Calculated properties

MACE-MPA-0 (machine-learned potential) run on LaTaAsO (P4/nmm) finished: incompressibility = 125 GPa
SevenNet-0 (machine-learned potential) run on CsNaZnO2 (C2/c) finished: incompressibility = 50 GPa
PBEsol run on Mn4Al3Si (P4/mmm) finished: incompressibility = 177 GPa
PBEsol run on HfZrRu2Bi2 (P-4m2) finished: incompressibility = 138 GPa
PET-OMAD-S (machine-learned potential) run on Hf4GeC3 (Pm-3m) finished: incompressibility = 229 GPa
PBEsol run on ordered ScTe0.5S0.5 (R3m) finished: incompressibility = 90 GPa
PET-MAD-S 1.6+D3(BJ) (machine-learned potential) run on ordered Ba2ZnAs0.5P1.5 (Cm) finished: incompressibility = 47 GPa
PBEsol run on Mg6PtGa2 (P-62m) finished: incompressibility = 53 GPa
r2SCAN run on MgZn8 (I4/mmm) finished: incompressibility = 78 GPa
MACE-MPA-0+D3(BJ) (machine-learned potential) run on SnGe2S6 (C2/c) finished: incompressibility = 23 GPa
PET-MAD-S 1.6 (machine-learned potential) run on Mg5S3SeTe (Imm2) finished: incompressibility = 51 GPa
PET-OMat-S+D3(BJ) (machine-learned potential) run on Li3SbSe2S2 (Fmm2) finished: incompressibility = 32 GPa
HSE06 run on Ca2MgIn3Zn4 (C222) finished: incompressibility = 48 GPa
MACE-MPA-0+D3(BJ) (machine-learned potential) run on LiTlO (R-3m) finished: incompressibility = 34 GPa
PBEsol run on Zr4AsN2S (P-6m2) finished: incompressibility = 186 GPa
SevenNet-0+D3(BJ) (machine-learned potential) run on MgSiO3 (magnesium metasilicate) (P21/m) finished: incompressibility = 67 GPa [expt.: MgSiO3 (perovskite type, Pnma): bulk modulus = 260 GPa]
SevenNet-l3i5 (machine-learned potential) run on ScTaGa (P4/nmm) finished: incompressibility = 74 GPa
PET-OMat-S (machine-learned potential) run on MgHg2BeTe4 (P-4m2) finished: incompressibility = 39 GPa
PET-MAD-S 1.6 (machine-learned potential) run on RbAgPo (P4/nmm) finished: incompressibility = 21 GPa
r2SCAN run on cotunnite-type PbBr2 (Pnma), at 4 GPa finished: incompressibility = 47 GPa
PBEsol run on ordered Hf0.5Zr0.5As0.5P0.5 (P-6m2) finished: incompressibility = 143 GPa
PET-OMat-S (machine-learned potential) run on LaRhSiN (P4/nmm) finished: incompressibility = 142 GPa
GAM run on PdNiSi (P42/mmc) finished: incompressibility = 162 GPa
PBEsol run on Ba2AuCuP2 (P-6m2) finished: incompressibility = 68 GPa
HSE06 run on Mg2YIr2 (I4/mmm) finished: incompressibility = 104 GPa
PBEsol run on Cs3RbAu2As2 (Pm) finished: incompressibility = 18 GPa
PBEsol run on LaNiZn (P4/nmm) finished: incompressibility = 59 GPa
MACE-MPA-0 (machine-learned potential) run on Y3SbS2 (Immm) finished: incompressibility = 74 GPa
PET-OMat-S (machine-learned potential) run on ZrNb2WP4 (Pmm2) finished: incompressibility = 172 GPa
SevenNet-l3i5 (machine-learned potential) run on CdPbBr6 (R-3) finished: incompressibility = 12 GPa
PET-MAD-S 1.6 (machine-learned potential) run on BaYPt2 (P4/mmm) finished: incompressibility = 67 GPa
LC-ωPBE run on Cu2CdGeS3Se (Cm) finished: incompressibility = 81 GPa